Calculations on vacancy-assisted antimony migration in niobium disilicide (NbSi2) (P6222) (Si-site substitutional–vacancy pair, vacancy also on the Si site) with optB86b-vdW on r2SCAN geometries (remark: the same calculation in r2SCAN missed its lab check) yield an activation energy of diffusion at a fixed vacancy concentration of 0.47 eV.
Calculations on vacancy-assisted rhenium migration in titanium monosilicide (TiSi) (Pnma) (on the Ti site, paired with a V_Ti, axes b < c < a) with RPBE on r2SCAN geometries (remark: the same calculation in r2SCAN missed its lab check) yield an activation energy of diffusion at a fixed vacancy concentration of 2.84 eV.
With RPBE on r2SCAN geometries, we obtain for vacancy-assisted tantalum migration in iridium monosilicide (IrSi) (Pnma) (Ir sublattice, paired with V_Ir, lattice parameters b < a < c) (remark: the same calculation in r2SCAN missed its lab check; an upper bound) an activation energy of diffusion at a fixed vacancy concentration of 2.82 eV.
Calculations on vacancy-assisted manganese migration in dinickel silicide (Ni2Si) (Pnma) (Ni sublattice, paired with V_Ni, lattice parameters b < a < c) with optB86b-vdW on r2SCAN geometries (remark: the same calculation in r2SCAN missed its lab check) yield an activation energy of diffusion at a fixed vacancy concentration of 1.21 eV.
With RPBE on r2SCAN geometries, we obtain for Ag migration by the vacancy mechanism in HfC (Fm-3m) (on C's site, paired with a vacancy of C) (remark: the same calculation in r2SCAN missed its lab check) an activation energy of diffusion at a fixed vacancy concentration of 3.41 eV.
With optB86b-vdW on r2SCAN geometries, we obtain for vacancy-assisted iridium migration in tantalum mononitride (TaN) (P-6m2) (Ta-site substitutional–vacancy pair, vacancy also on the Ta site) (remark: the same calculation in r2SCAN missed its lab check; may not be converged with the cell's size) an activation energy of diffusion at a fixed vacancy concentration of 2.33 eV.
Calculations on vacancy-assisted bismuth migration in purple gold (AuAl2) (Fm-3m) (Al-site substitutional–vacancy pair, vacancy also on the Al site) with RPBE on r2SCAN geometries (remark: the same calculation in r2SCAN missed its lab check; an upper bound) yield an activation energy of diffusion at a fixed vacancy concentration of 0.25 eV.
With r²SCAN, we obtain for vacancy-assisted palladium migration in divanadium nitride (V2N) (P-31m) (replacing vanadium, with a vanadium-site vacancy as its partner) (remark: this method missed its lab check) an activation energy of diffusion at a fixed vacancy concentration of 2.28 eV.